Calculated properties

r²SCAN+rVV10 run on initially bare rutile GeO2(110), after replacing 5.6 O per nm² by 2 F each, 1.07 nm² cell (remark: from a provisional projection; sensitive to the slab's thickness) finished: mean F-Ge ICOHP (added F bonded to 2 Ge) = -4.56 eV, mean F-Ge bond order ICOBI (added F bonded to 2 Ge) = 0.38